{"formula": "HgSb2Si", "sg": "R3m", "case": "lattice fixed to that of PbSiSb2", "xc": "SCAN", "electronic DOS in a window of about ±0.2 eV centered on the Fermi energy [states/eV per atom]": 0.749, "⟨vF⟩ [10⁵ m/s]": 3.898}
{"formula": "Sc2AlP3", "sg": "P-6m2", "case": "on the lattice of Sc2AlAs3", "xc": "rSCAN", "electronic DOS in a window of about ±0.2 eV centered on the Fermi energy [states/eV per atom]": 0.157}
{"formula": "ordered Hf0.5Zr0.5SnTe4", "case": "ultrathin sheet", "xc": "DFT-LDA", "electronic DOS in a window of about ±0.2 eV centered on the Fermi energy [states/eV per atom]": 0.370}
{"formula": "CCr2NNb2", "sg": "P4mm", "case": "uniaxial strain ∥ [100]: +3%", "xc": "DFT (PBE)", "electronic DOS in a window of about ±0.2 eV centered on the Fermi energy [states/eV per atom]": 0.457, "strain energy per atom [meV per atom]": 12.55, "uniaxial stress (+ tensile, − compressive) [GPa]": 11.16}
{"formula": "CuGeSe2", "sg": "P4mm", "xc": "r2SCAN+rVV10", "electronic DOS in a window of about ±0.2 eV centered on the Fermi energy [states/eV per atom]": 0.323, "⟨vF⟩ [10⁵ m/s]": 6.428}
{"formula": "AgInSn", "sg": "P3m1", "xc": "revPBE", "electronic DOS in a window of about ±0.2 eV centered on the Fermi energy [states/eV per atom]": 0.438, "⟨vF⟩ [10⁵ m/s]": 9.710}
{"formula": "Al2ISb", "sg": "P-6m2", "case": "lattice fixed to that of Ga2SbI", "xc": "DFT-LDA", "electronic DOS in a window of about ±0.2 eV centered on the Fermi energy [states/eV per atom]": 0.480}
{"formula": "PtS4W", "sg": "R3m", "xc": "DFT (PBE)", "electronic DOS in a window of about ±0.2 eV centered on the Fermi energy [states/eV per atom]": 0.471}
{"formula": "CuZr", "sg": "Cm", "case": "-1% biaxial strain in the (001) plane", "xc": "r2SCAN meta-GGA", "electronic DOS in a window of about ±0.2 eV centered on the Fermi energy [states/eV per atom]": 0.888, "strain energy per atom [meV per atom]": 1.893, "mean in-plane stress σ∥ (positive = tensile) [GPa]": -1.622}
{"formula": "ordered W0.6Mo0.4N", "sg": "Amm2", "case": "(100) biaxial strain, ε = +1.6%", "xc": "WC", "electronic DOS in a window of about ±0.2 eV centered on the Fermi energy [states/eV per atom]": 0.527}
{"formula": "TaTe4W", "sg": "P-6m2", "xc": "DFT-LDA", "electronic DOS in a window of about ±0.2 eV centered on the Fermi energy [states/eV per atom]": 0.552}
{"formula": "LiAg2", "sg": "P-3m1", "xc": "PBE+D3", "electronic DOS in a window of about ±0.2 eV centered on the Fermi energy [states/eV per atom]": 0.295, "⟨vF⟩ [10⁵ m/s]": 11.05}
{"formula": "MnP-type GeNi", "case": "under biaxial strain of +2% in the (010) plane, other dimensions fixed", "xc": "rev-vdW-DF2", "electronic DOS in a window of about ±0.2 eV centered on the Fermi energy [states/eV per atom]": 0.353}
{"formula": "rhombohedral Sb", "sg": "R-3m", "case": "P = 1.5 GPa", "xc": "r2SCAN meta-GGA", "remark": "doubtful: the k-mesh, or the interpolation on it, may be too coarse", "electronic DOS in a window of about ±0.2 eV centered on the Fermi energy [states/eV per atom]": 0.059}
{"formula": "Se4TaZr", "case": "ultrathin sheet", "xc": "DFT (PBE)", "electronic DOS in a window of about ±0.2 eV centered on the Fermi energy [states/eV per atom]": 0.376}
{"formula": "BiBrIn2", "sg": "P-6m2", "xc": "MS2", "remark": "doubtful", "electronic DOS in a window of about ±0.2 eV centered on the Fermi energy [states/eV per atom]": 0.071}